We ran DFT-HSE06 on interstitial H near the interface of nitrided SiO2 on 4H-SiC(11-20) (0.2 Å into the 4H-SiC from interface 1, bonded to 1 N at charge +1, bonded to 1 Si at charge -1) (remark: one site in one model; one charge is only metastable; this method missed its lab check; includes rebonding) and found that its vertical transition level for charge 0 to +1 above the VBM of 4H-SiC is -0.17 eV, its relaxation energy after the vertical transition from charge 0 to +1 is 4.24 eV and its 1D configuration coordinate offset ΔQ, charge states +1/0 is 2.1 amu^½ Å.